Al(CH3CH(CH2)CH3)(acac) adsorbed on Al/Rh-terminated RhAl(110), acac: acetylacetonate | rev-vdW-DF2 | shortest interfacial Al–Rh bond, adsorbate Al to surface Rh: 2.50 Å | minimum Al-Al bond length between adsorbate and surface: 2.76 Å | shortest interfacial C–Rh bond, adsorbate C to surface Rh: 2.23 Å | shortest interfacial O–Al bond, adsorbate O to surface Al: 1.87 Å | intra-adsorbate Al–C bond length: 1.97 Å | largest C-C bond length inside the adsorbate: 1.54 Å
AlH3 on Rh(111) | rev-vdW-DF2 | shortest interfacial Al–Rh bond, adsorbate Al to surface Rh: 2.47 Å | shortest interfacial H–Rh bond, adsorbate H to surface Rh: 1.61 Å | longest intra-adsorbate Al-H bond length: 2.03 Å